Simulation summary

Crystal; Space group; System; Theory; Remark; Result
MgPd2Cu; Fm-3m; -; DFT-HSE06; doubtful: it includes the strain energy of another functional's geometry; formation energy -0.63 eV/atom
Mg3GaN; Pm-3m; -; LAK; -; density of states within about 0.2 eV of the Fermi level 0.279 states/eV per atom
Rb4AuI2Cl; P2/m; on the lattice of Cs4AuI2Cl; HISS; -; calculated smallest direct gap 3.864 eV
Sr4CaTe5; I4/mmm; -; PET-OMat-S (machine-learned potential); -; "lowest optical phonon at the zone centre (negative if imaginary) 30.72 cm⁻¹; mean lattice thermal conductivity at 300 K 5.109 W/(m K); lattice thermal conductivity across the c axis at 300 K 5.703 W/(m K); mean lattice thermal conductivity at 300 K with a single isotope of each element 5.211 W/(m K)"
Ru7Pt; P-6m2; -; DFT-PBEsol; -; "elastic constant C33 642.9 GPa; elastic constant C44 156.2 GPa; Poisson's ratio (Hill average) 0.272; longitudinal speed of sound in a polycrystal 6.471 km/s; transverse speed of sound in a polycrystal 3.621 km/s; elastic Debye temperature 503.5 K"
YRhNiB2C; I-4m2; -; DFT-PBEsol; -; bulk modulus 214 GPa
CaZn3S2Se2; Amm2; -; DFT-HSE06; -; electron effective mass 0.19 m_e
Al3PAs2; I-4m2; -1% biaxial strain in the (001) plane; PET-MAD-S 1.6 (machine-learned potential); -; "energy relative to the unstrained cell 1.562 meV/atom; mean in-plane stress, positive in tension -1.146 GPa"
V3Nb3Pt2; Pmm2; -; DFT-PBEsol; -; "density of states within about 0.2 eV of the Fermi level 1.412 states/eV per atom; shear modulus (Hill average) 91.86 GPa; Young's modulus (Hill average) 242.8 GPa; Poisson's ratio (Hill average) 0.322; longitudinal speed of sound in a polycrystal 5.594 km/s; transverse speed of sound in a polycrystal 2.868 km/s"
Li2VI3F; Immm; -; HSEsol; -; calculated band gap 2.27 eV
MgP3; R-3m; -; DFT-r2SCAN; -; formation energy -0.22 eV/atom
TiW2MoS2Se6; Pmm2; -; r²SCAN+D3(BJ); -; "density of states within about 0.4 eV of the Fermi level 0.320 states/eV per atom; highest zone-centre vibration of the computed cell 396.3 cm⁻¹; energy of mixing from W3MoS2Se6 and Ti3MoS2Se6 in the Pmm2 structure 21.09 meV/atom"
PbTe2; Pa-3; -; BEEF-vdW; -; volume 40.5 Å³/atom
Nb5Rh; P2/m; -; DFT (LDA); -; calculated band gap 0.00 eV
SrCuAlSi2; I-4m2; -; DFT-r2SCAN; -; density of states within about 0.2 eV of the Fermi level 0.207 states/eV per atom
In5P2AsSb2; I-4m2; -; DFT-HSE06; -; calculated band gap 0.38 eV
BaAlAgGe2; I-4m2; on the lattice of BaMgAgGe2; DFT-PBEsol; -; "density of states within about 0.2 eV of the Fermi level 0.442 states/eV per atom; Drude plasma energy (mean over directions) 3.249 eV; Drude plasma energy (in the basal plane) 3.202 eV; Drude plasma energy (along c) 3.342 eV; resistivity times mean free path, ρλ (mean over directions) 22.41 10⁻¹⁶ Ω m²; resistivity times mean free path, ρλ (in the basal plane) 23.47 10⁻¹⁶ Ω m²"
CuNiSb; P4/nmm; -; r²SCAN+rVV10; -; volume 15.1 Å³/atom
Cd5OSe4; I-4m2; -; DFT-HSE06; -; formation energy -0.76 eV/atom
MnCoSi4; P4/mmm; -; DFT-r2SCAN; -; volume 12.6 Å³/atom
LaTaO4; I4_1/a; ε_biax = +2.4% in the (001) plane; HSE06+BSE; doubtful; "binding energy of the lowest direct exciton 0.845 eV; energy of the lowest bright exciton 5.627 eV; refractive index at 589 nm with excitons 2.096"
YScInN3; P3m1; ε_biax = -1% in the (0001) plane; DFT (LDA); -; calculated band gap 0.98 eV
CsRbThGeS4; P2/m; -; MACE-MPA-0 (machine-learned potential); -; lowest optical phonon at the zone centre (negative if imaginary) -83.61 cm⁻¹
BaPdO3; R-3; -; DFT-PBEsol; -; lowest optical phonon at the zone centre (negative if imaginary) 70.57 cm⁻¹